Calculated properties

HfB2 (P6/mmm, no. 191), Ni at the B position (NiB) / DFT (r2SCAN) / Ni Bader charge -1.04 e / local magnetic moment on Ni 0 μB / relaxation volume ΔV_rel 8.9 Å³ / minimum Ni-B distance 1.93 Å
pristine NiSi(010) in the Pnma setting with b as the smallest lattice parameter, Ni atom (bonded to 4 C, and to Si and 2 Ni of the surface) of intact adsorbed Ni(CO)4, at a coverage of 0.89/nm² / r2SCAN on r2SCAN+rVV10 geometries (remark: the thin slab distorts; the surface is metastable, as it has a lower form; partly dissociated, with a bond stretched by over 18%; at best metastable, as a reacted form is lower) / Q_Bader of Ni (ground state) 0.39 e / Q_Bader of Ni (final state, incl. core-hole charge) 0.49 e / increase in the adsorbate's Bader electron population with the core hole (an overestimate of the charge transfer) 0.88